When gaseous SiCl2(NH3) (name: amminedichlorosilicon) is calculated with ωB97M-V//ωB97X-D3(BJ), the Si 3s character of the orbital vacated on vertical ionization is 34 %, the Si 3p character of the orbital vacated on vertical ionization is 29 %, the Cl 3p character of the orbital vacated on vertical ionization is 29 % and the RMS radius of the vertically ionized orbital is 1.9 Å.
We ran ωB97M-V//ωB97X-D3(BJ) on gaseous SiF2(NHtBu) (name: (tert-butylamido)difluorosilicon) and found that its Si 3s character of the orbital vacated on vertical ionization is 30 %, its Si 3p character of the orbital vacated on vertical ionization is 28 %, its N 2p character of the orbital vacated on vertical ionization is 19 %, its F 2p character of the orbital vacated on vertical ionization is 11 %, its proportion of the orbital vacated on vertical ionisation lying outside the occupied shells of the free atoms is 6 % and its RMS radius of the vertically ionized orbital is 1.7 Å.
When gaseous SiF2(NiPr2) (name: (diisopropylamido)difluorosilicon) is calculated with ωB97M-V//ωB97X-D3(BJ), the Si 3s character of the orbital vacated on vertical ionization is 26 %, the N 2p character of the orbital vacated on vertical ionization is 26 %, the Si 3p character of the orbital vacated on vertical ionization is 25 %, the F 2p character of the orbital vacated on vertical ionization is 9 %, the C 2p character of the orbital vacated on vertical ionization is 6 % and the proportion of the orbital vacated on vertical ionisation lying outside the occupied shells of the free atoms is 5 %.
We ran ωB97M-V//ωB97X-D3(BJ) on gaseous SiCl(OH)2 (name: chlorodihydroxosilicon) and found that its Si 3s character of the orbital vacated on vertical ionization is 30 %, its Si 3p character of the orbital vacated on vertical ionization is 29 %, its O 2p character of the orbital vacated on vertical ionization is 20 %, its Cl 3p character of the orbital vacated on vertical ionization is 14 %, its proportion of the orbital vacated on vertical ionisation lying outside the occupied shells of the free atoms is 6 % and its RMS radius of the vertically ionized orbital is 1.7 Å.